Calculated properties

electron-impact cracking of CrO2(NH2)2 gas to CrO(NH2)2⁺ + O + 2e⁻ by PBE0-D3(BJ)//ωB97X-D3(BJ) (remark: not checked against measurements; the double hybrid and the other functionals disagree; a structure keeps a stray imaginary mode) -> reaction threshold energy from thermochemistry at 0 K 12.48 eV